DFT results

We ran r2SCAN+rVV10 on the antipolar Pbca phase of ZrO₂ with Lu substituted on 6.25% of the cation sites and 1.56% of the O sites vacant for charge compensation (Zr₃₀Lu₂O₆₃ SQS supercell, one configuration, matched to the polar phase's (001) plane at 0% biaxial strain, own lowest-energy orientation) and found that its effective coordination number of Lu is 6.4, its mean bond length of Lu is 2.216 Å, its effective coordination number of Zr is 6.8, its mean bond length of Zr is 2.145 Å, its effective coordination number of O is 3.4 and its mean bond length of O is 2.147 Å. We ran r2SCAN+rVV10 on polar orthorhombic (Pca21) HfO2 with Lu on 6.25% of the cation sites and compensating vacancies on 1.56% of the O sites (clamped to the polar phase's (001) plane at 0% biaxial strain, in its own lowest orientation, one quasi-random Hf30Lu2O63 cell) and found that its effective coordination number of Lu is 6.3, its mean bond length of Lu is 2.214 Å, its effective coordination number of Hf is 6.7, its mean bond length of Hf is 2.129 Å, its effective coordination number of O is 3.4 and its mean bond length of O is 2.132 Å.